DFT-HSE06 predicts that the (112̄0) surface of C1 Hf1 In1 Nb1 [P3̄m1] (8.1 Å thick film) has a calculated bandgap of 0.0 eV.
DFT-HSE06 gives a (110) film of MgGeO3 (about 8 Å thick, with Se for the outermost O) (remark: doubtful) a calculated bandgap of 0.7 eV.
DFT-PBEsol gives the (110) surface of MnCu2In [Fm-3m] (6.5 Å film) a calculated bandgap of 0.0 eV.
HISS+SOC predicts that a (110) film of LuCd (about 13 Å thick, with In for the outermost Cd) has a calculated bandgap of 0.0 eV.
DFT-HSE06 predicts that the (010) surface of Cd1 Se3 Te2 Zn4 [Imm2] (6.3 Å thick film) has a calculated bandgap of 2.1 eV.
DFT (LDA) gives a freestanding sheet of S2 Se2 Sn1 W1 [Cm] (1L) a calculated bandgap of 0.0 eV.
DFT-HSE06 gives the (001) surface of ZrTiGe [I4/mmm] (7.4 Å film) a calculated bandgap of 0.0 eV.
DFT-HSE06 gives a slab model of the (100) surface of In1 Mg1 Pt2 (~8 Å slab cut parallel to {110} of the tetragonal parent structure, with Cd occupying the outermost In sites) a calculated bandgap of 0.0 eV.
DFT (LDA) gives the (112̄0) surface of Ba1 Cu1 Si1 [P6̄m2] (10.3 Å thick film) a calculated bandgap of 0.0 eV.
HSEsol gives the (001) surface of Mg1 N3 Zr2 [Pnma] (14.3 Å thick film) a calculated bandgap of 0.0 eV.
rVV10 gives a freestanding sheet of Ga5 In1 S4 Se2 [Cm] (1L) a calculated bandgap of 1.7 eV.
HSE12s gives Cu1 In1 Pt2 [I4/mmm] a calculated bandgap of 0.0 eV.
DFT-r2SCAN predicts that Ga2BiSbO8 [Cmmm] has a calculated bandgap of 0.6 eV.
DFT-HSE06 gives Ba3 Br4 Cd4 Sb4 Sr1 [Pm] a calculated bandgap of 0.8 eV.
DFT-HSE06 gives the (112̄0) surface of Cd3 S2 Te1 [P3m1] (4.3 Å thick film) a calculated bandgap of 3.0 eV.
GW (G0W0@r²SCAN) predicts that a freestanding sheet of Ca1 Cd1 I4 [C2/m] (1L) has a calculated bandgap of 5.0 eV.
DFT-PBEsol predicts that the (110) surface of Co5 Si1 [P4/mmm] (9.1 Å thick film) has a calculated bandgap of 0.0 eV.
DFT-r2SCAN predicts that Ir5 Pd1 [P3̄m1] has a calculated bandgap of 0.0 eV.
DFT-HSE06 gives the (010) surface of As1 Ba1 F1 [C2/m] (8.9 Å thick film) a calculated bandgap of 0.7 eV.
vdW-DF-cx gives Au1 Bi1 [P6₃/mmc] a calculated bandgap of 0.0 eV.
DFT-HSE06 gives HfTa4C5 [I4/m] a calculated bandgap of 0.0 eV.
HISS predicts that As1 Ce1 O1 Ru1 [P4/nmm] has a calculated bandgap of 0.0 eV.
DFT-HSE06 predicts that Cd1 Cs1 In1 P2 [C2/m] has a calculated bandgap of 1.2 eV.
HLE17 gives Ag2 Ca1 Sr1 [P4/mmm] a calculated bandgap of 0.0 eV.